Computed values

formula, space group, method, result
orthorhombic Ni-Au-Zn compound Ni5AuZn6, "Cmmm, No. 65", r2SCAN meta-GGA, Ni 3d PDOS per atom integrated over occupied states 9.1; Ni 3d-band center vs. EF (occupied states) -1.74 eV; Au 5d PDOS per atom integrated over occupied states 9.7; Au 5d-band center vs. EF (occupied states) -5.65 eV; Zn 3d PDOS per atom integrated over occupied states 10; Zn 3d-band center vs. EF (occupied states) -7.56 eV
monoclinic lanthanum rhodium silicide (La3RhSi3), "C2/m, No. 12", r2SCAN meta-GGA, La 5d PDOS per atom integrated over occupied states 2.2; La 5d-band center vs. EF (occupied states) -2.04 eV; La 4f PDOS per atom integrated over occupied states 0.1; La 4f-band center vs. EF (occupied states) -1.65 eV; Rh 4d PDOS per atom integrated over occupied states 8.3; Rh 4d-band center vs. EF (occupied states) -2.96 eV
orthorhombic La-Co-Sn compound LaCoSn2, "Pnma, No. 62", r2SCAN meta-GGA, La 5d PDOS per atom integrated over occupied states 2.2; La 5d-band center vs. EF (occupied states) -2.23 eV; La 4f PDOS per atom integrated over occupied states 0.2; La 4f-band center vs. EF (occupied states) -1.34 eV; Co 3d PDOS per atom integrated over occupied states 7.9; Co 3d-band center vs. EF (occupied states) -1.93 eV
K2Ni(NO3)4, Cc, r2SCAN+U, K 3p PDOS per atom integrated over occupied states 6.0; occupied K 3p band center relative to the valence band maximum -11.39 eV; Ni 3d PDOS per atom integrated over occupied states 8.2; occupied Ni 3d band center relative to the valence band maximum -2.70 eV; N 2p PDOS per atom integrated over occupied states 1.8; occupied N 2p band center relative to the valence band maximum -7.99 eV